Computed values

Q: What does MACE-MPA-0 (machine-learned potential) give for Ag2Sr2PSb (P-6m2)?
A: The VRH shear modulus G is 26.58 GPa, the Young's modulus E in the Hill approximation is 67.24 GPa, the second-order elastic constant C11 is 99.52 GPa, the second-order elastic constant C12 is 47.67 GPa, the second-order elastic constant C13 is 25.06 GPa and the second-order elastic constant C33 is 58.79 GPa.